Calculated properties

Compound  Space group  System  Functional  Remark  Result
gallium(III) nitride (GaN)  -  (001) thin film, about 8 Å thick, with Ti for the outermost Ga  GGA-PBEsol  -  density of states within about 0.2 eV of the Fermi level 0.406 states/eV per atom
ordered In0.75Al0.25Sb  P3m1, no. 156  neutral antimony-on-indium antisite defect (site 3 of 3), 32-atom cell, from the pure elements  PBE+D3(BJ)  doubtful: it includes the strain energy of another functional's geometry  defect formation energy 1.46 eV
Br4CsKPd  Pmmm, no. 47  neutral bromine-site vacancy, 28-atom cell  GGA-PBE  -  calculated widest gap near the Fermi level 1.497 eV; calculated gap between filled and empty levels 0.384 eV
NiAs-type VP  P63/mmc  (10-10) surface, 5.4 Å film  GGA-PBE  -  mean distance to the nearest neighbour 2.353 Å; distance between the film's outermost nuclei 4.682 Å; shortest distance between two atoms 2.337 Å